Simulation summary

| Crystal | Space group | System | Theory | Remark | Result |
|---|---|---|---|---|---|
| tetragonal Co5FeSc2B2 | P4/mbm, #127 | - | r²SCAN | - | shear modulus G 125 GPa; E 307 GPa |
| KLi2NbS4 | I-42m | - | r²SCAN | - | formation energy -1.38 eV/atom |
| rhombohedral Zn2TeSe | R3m, #160 | - | HSE06+D3 | - | formation energy -0.65 eV/atom |
| rhombohedral Al10C3N6 | R3m, #160 | - | r²SCAN | - | magnetic moment 0.00 μB per atom |
| cubic InPb7Te8 | Fm-3m, #225 | - | r2SCAN+rVV10 | - | formation energy -0.46 eV/atom |
| Th2TiN4 | Cmce | - | HSE06 | - | computed E_g 1.19 eV |
| rhombohedral IrSiTe3 | R-3, #148 | H_i defect | r2SCAN+rVV10, against HSE06's band edges | relaxed again to a c axis 7% longer than its try's | donor level below the CBM 0.92 eV; acceptor ionisation energy (E_A − E_V) 0.55 eV; deepest defect level measured from the nearest band edge 0.55 eV; H⁺ interstitial formation energy at the valence band edge 1.16 eV |
| rhombohedral TiScMgLuO6 | R-3, #148 | - | r²SCAN | - | K_0 181 GPa |